r2SCAN run on Ru in #194, (0001) I2 intrinsic stacking fault, 2% in-plane biaxial compression (remark: not checked against measurements) finished: fault energy per unit area = 592 mJ/m²
r2SCAN run on SiC in #186, triple Shockley stacking fault (3SSF) (5,3) on (0001), polytype 4H (Ramsdell), Zhdanov stacking sequence running towards the Si face (remark: not checked against measurements) finished: fault energy per unit area = -2.7 mJ/m²
r2SCAN run on GaAs in #216, (111) ISF, free-electron density of 10×10²⁰ /cm³ (remark: not checked against measurements) finished: fault energy per unit area = 42.6 mJ/m²
r2SCAN run on CdTe in F-43m, intrinsic stacking fault on (111), under 2% compressive biaxial strain in the plane (remark: not checked against measurements) finished: fault energy per unit area = 6.9 mJ/m²